First-principles data

ωB97M-V/C-PCM//B3LYP-D4 run on Si–Ge scission by HF2⁻(aq) in SiGe underneath its native oxide (cluster model: Si(OSiH3)2(GeH3)-GeH3), extra explicit waters: 3, etchant: 1 M, mechanism: associative (remark: this method missed its lab check; the change with temperature is unreliable; ωB97M-V's barriers for Ge and SiGe are far above those from measured etch rates) finished: base-10 logarithm of the per-bond Eyring rate in s⁻¹ at 80 °C and an etchant concentration of 1 mol L⁻¹ = 3.3
DD-PBE0 on HSE06 geometries run on MgO, Mg vacancy next to interstitial H, charge 0, spin 1/2, about C4v symmetry, nucleus: H with 1 O at 0.98 Å, part of the defect, 3.13 Å from the atom with the most spin (remark: HSE06, which gave the structure, may spread the hole too far) finished: ¹H Fermi contact coupling = 0.11 MHz, ¹H anisotropic hyperfine constant b (A∥ = a + 2b) = 2.30 MHz, spin density integrated over the atom's Voronoi cell = -0.002 electrons
r²SCAN+rVV10 with HSE06 band edges run on monoclinic As2Se3 (P21/c), Mo on As's site, on the 4e site with 3 Se neighbours at a mean 2.43 Å, in the growth that favours it most, with chemical potentials relative to the elements of -1.8 eV for Mo and 0 eV for As (remark: a lower state may be missing; the defect may not keep this charge in a larger cell; not checked against measurements) finished: formation energy at the VBM for charge state +3 = 1.89 eV
r2SCAN run on V on W's site in amorphous WN, mean over sites (remark: not checked against measurements; a learned potential made the glass) finished: site-substitution energy against elemental bulk V and W = -1.45 eV
r2SCAN run on amorphous In-Ga-Zn-O (In:Ga:Zn = 1:1:2), In atom (neighbours O at 2.09, 2.09, 2.28 and 2.34 Å; nearest metal Zn at 3.00 Å; 1.6 Å from the defect) with the most spin in its sphere at an O vacancy holding one H (charge 0; as H on metal; the missing O was bonded to 1 In and 2 Zn; nearest metals In at 1.6 Å, Zn at 2.2 Å, Zn at 2.4 Å, Zn at 3.1 Å and Ga at 3.4 Å) (remark: a learned potential made the glass; it may ionize in a larger cell; this form is never the stable one in HSE06) finished: Ns↑ − Ns↓ in the atom's PAW sphere = 0.105 electrons, np↑ − np↓ within the atomic PAW sphere = 0.066 electrons, d spin density integrated over the atom's PAW sphere = 0.009 electrons
HISS run on V_O with NH added, near the amorphous HfO2/amorphous In3GaZn2O8 interface, d_int = 0.5 Å (in a-In3GaZn2O8, from interface #1) (remark: one site in one model; a lower structure may be missing; not checked against measurements) finished: NH binding energy Eb (vs. free radical, positive = bound, EF at a-In3GaZn2O8 midgap) = 3.26 eV
r²SCAN+rVV10 run on rearranged form of fluorinated β-Ga2O3(010), with terminal F and bridging F, after replacing 4.4 O per nm² by 2 F each, removal of one surface atom as GaF3(g), surface unit cell of 1.37 nm² (remark: not checked against measurements; a rebuilt layer, which a real surface needn't reach; an upper bound) finished: removal energy of the most easily removed site found, with surface species providing any ligands = 4.17 eV
harmonic transition-state theory on optB88-vdW//rev-vdW-DF2 run on the reaction Ru(cyclo[CCHCHCHCHCH])(chd)* → Ru(chd)* + cyclo[CCHCHCHCHCH]* on Ru(10-15), chd: 1,3-cyclohexadiene (remark: the same calculation in rev-vdW-DF2 missed its lab check on barriers) finished: log10 k_fwd (s⁻¹) at 200 °C = -1.3, log10 k_fwd (s⁻¹) at 300 °C = 1.2, log10 k_fwd (s⁻¹) at 400 °C = 2.9, log₁₀(k_−1/s⁻¹), reverse step, per site with θ = 1 for each reacting adsorbate, T = 300 °C = -0.9